Crystal & Space group & Method & Remark & Directionally averaged hole effective mass (harmonic mean) [mₑ] \\
\hline
KLaGeO4 & P4/nmm & DFT-PBEsol & - & 1.906 \\
orthorhombic Pb5MgS4Se2 & Amm2 & DFT (LDA) & - & 0.240 \\
trigonal Ba3Zr2HfO9 & P-3m1 & revTPSS & doubtful & 1.221 \\
trigonal Ca3SnI8 & P3m1 & rev-vdW-DF2 & - & 2.409 \\